DFT results

isolated system of one neutral manganese atom and one neutral bromine atom, spin-polarized (unrestricted), lowest state found; scalar-relativistic MP2 (remark: unlike r2SCAN's); net number of unpaired spins (0.4 Å apart) 0.00; net number of unpaired spins (0.7 Å apart) 0.00; net number of unpaired spins (1.1 Å apart) 0.00
clean amorphous InGaZnO₄ with adsorbed NF₃, non-dissociative adsorption, θ = 0.86 nm⁻²; r²SCAN+rVV10 (remark: not checked against measurements; one small patch, and a learned potential made the glass; at best metastable, as a reacted form is lower in r2SCAN+rVV10); adsorption energy (negative if bound) -0.50 eV
amorphous Al2O3 with 7.2 OH per nm², reaction O-H* + Ru(dmbd)(CO)3 → O-Ru(CO)3(dmbd·H)* (Ru(dmbd)(CO)3 = tricarbonyl(2,3-dimethylbutadiene)ruthenium), 1.11 nm² cell; ωB97M-V//r²SCAN+rVV10 (remark: r2SCAN+rVV10 missed its lab check on barriers; a lower path may exist; one patch of a glass that a learned potential made; the slab has a lower form); activation barrier (from the adsorbed state) 1.49 eV; transition-state energy (relative to the separated reactants) 0.48 eV
GaP (F4̄3m, no. 216), shear displacement of 1/6[112̄] across the (111) slip plane, slip between the narrowly spaced planes (glide set), biaxial in-plane strain of −2%; LDA on r²SCAN geometries (remark: not checked against measurements); unstable stacking fault energy (relaxed only along the normal) 1585 mJ/m²; fault energy after the whole slip (relaxed only along the normal) 22.6 mJ/m²
C40 HfSn₂, at the r2SCAN equilibrium geometry; LAK + Boltzmann transport with a constant mean free path (remark: not checked against measurements); transverse orbital magnetoresistance Δρ/ρ (averaged over three axes, with field times mean free path at 100 T nm) 1.1 %; transverse orbital magnetoresistance Δρ/ρ (averaged over three axes, with field times mean free path at 1000 T nm) 43 %; longitudinal orbital magnetoresistance Δρ/ρ (averaged over three axes, with field times mean free path at 100 T nm) 0.73 %; longitudinal orbital magnetoresistance Δρ/ρ (averaged over three axes, with field times mean free path at 1000 T nm) 20 %
gas-phase reaction Zr(MeCp)2Me(OMe) → Zr(MeCp)2HMe + HCHO; ωB97M-V//PBE0-D3(BJ) (remark: not checked against measurements; the saddle lies below the separated products); activation enthalpy at 298 K (one step) 230.7 kJ/mol; Gibbs energy of activation at 298 K and 1 bar (one step) 235 kJ/mol; Gibbs energy of activation at 500 K and 1 bar (one step) 238 kJ/mol; Gibbs energy of activation at 700 K and 1 bar (one step) 242 kJ/mol
Janus MoSSe monolayer (S-Mo-Se, Se facing up) on a single MoSe₂ layer in AbA CbC registry, stacking written from the bottom layer up, anion sites capitalized, lattice mismatch fully accommodated by strain; rev-vdW-DF2 (remark: not checked against measurements; sensitive to the choice of valence shells); energy relative to AbA BaB stacking 16.10 meV per unit cell; interlayer spacing between the facing atomic planes 3.127 Å
Ti2Rh (I4/mmm), (100) top surface, current along [010], single crystal with fully diffuse surfaces; r²SCAN + a Boltzmann size-effect model (remark: not checked against measurements; its bulk resistivity comes from a calculation that missed its lab check); thin-film resistivity at 295 K (5 nm thick) 27.2 μΩ cm; thin-film resistivity at 295 K (10 nm thick) 17.8 μΩ cm; thin-film resistivity at 295 K (20 nm thick) 12.8 μΩ cm
gaseous AgI, name: silver monoiodide; B2GP-PLYP-D3(BJ)//ωB97X-D3(BJ) (remark: not checked against measurements); adiabatic electron affinity 1.54 eV
otherwise H-terminated 4H-SiC(0001̄), reaction C2H5* → H* + C2H4(g) (β-hydride elimination; the group's β H atom goes to the C atom that bore the alkyl) at two neighbouring top atoms (C-C2H5 and C-H), 0.98 nm² supercell; r²SCAN+rVV10; H-C distance at the transition state (a bond that the reaction forms) 1.78 Å; C-H distance at the transition state (a bond that the reaction breaks) 1.39 Å; C-C distance at the transition state (a bond that the reaction breaks, shorter of two) 2.26 Å; C-C distance at the transition state (a bond that the reaction breaks, longer of two) 3.11 Å; lower bound on the transition state's imaginary frequency 1624 cm-1
(Gd, Ti)-codoped Pbcn HfO₂ with 12.5% Gd and 6.25% Ti on the cation sublattice and 3.12% compensating vacancies on the O sublattice, relaxed lattice parameters and positions (zero stress), one Hf₂₆Gd₄Ti₂O₆₂ SQS, no configurational averaging; r²SCAN+rVV10; volume per cation site 36.97 Å³
Al substitutional at the S site of freestanding single-layer 2H-MoS₂; HSE06 (remark: a lower bound, as the guest's own compounds aren't counted; not checked against measurements); formation energy when neutral (Mo-rich, with Al from fcc Al) 2.10 eV; formation energy when neutral (S-rich, with Al from fcc Al) 3.56 eV
a-SiO₂ with an OH site density of 4.1 sites/nm², reaction O-H* + HfCp(NMe2)3 → O-Hf(C5H5)(NMe2)2* + HNMe2 (HfCp(NMe2)3 = (cyclopentadienyl)tris(dimethylamido)hafnium) at a full inhibitor layer of butylphosphonic acid (bound by BuPO3H2 + OH* → PC4H10O3* + H2O; 3.4 per nm²), less one molecule per cell,, surface cell area 1.45 nm²; r²SCAN+rVV10 (remark: not checked against measurements; a spectator ligand has slipped on or left its metal; one patch of a glass that a learned potential made; the slab has a lower form); transition-state energy (relative to the separated reactants) 0.08 eV; activation barrier (from the adsorbed state) 1.11 eV; shift of the transition-state energy by the inhibitor (inhibited less uninhibited surface, each at its best site) 1.67 eV; reaction energy (from the separated reactants to the adsorbed products) -0.28 eV; reaction energy (from the separated reactants to the separated products) -0.33 eV
Al (Fm3̄m, no. 225), Al-site Ca at the (111) ISF; PBEsol on rescaled r²SCAN geometries (VASP) (remark: not checked against measurements); segregation energy (on the site nearest the fault plane, negative if bound) -0.210 eV
cluster of 2 Ag atoms on graphene, lowest-energy structure found, unreacted with the surface; PBEsol (remark: the same calculation in r2SCAN+rVV10 missed its lab check); binding energy per atom against isolated adatoms (positive if bound) 1.05 eV; energy to detach one atom as an isolated adatom 2.11 eV; energy per atom relative to the bulk metal 1.93 eV; binding energy per atom against free atoms (positive if bound) 1.16 eV
CH₃CHCHC(CH₃)O* → CH₃CCHC(CH₃)O* + H* on Co/Si-terminated CoSi(100); harmonic transition-state theory on r²SCAN+rVV10//rev-vdW-DF2 (remark: the same calculation in rev-vdW-DF2 missed its lab check on barriers; the slab's lower magnetic state isn't used); log10 of the forward rate constant in s⁻¹ (200 °C) 4.5; log10 of the forward rate constant in s⁻¹ (300 °C) 6.1; log10 of the forward rate constant in s⁻¹ (400 °C) 7.3; log10 of the backward rate constant in s⁻¹ (300 °C, per site at unit coverages) 9.8; log10 of the reaction probability per collision from the gas (300 °C) 0.0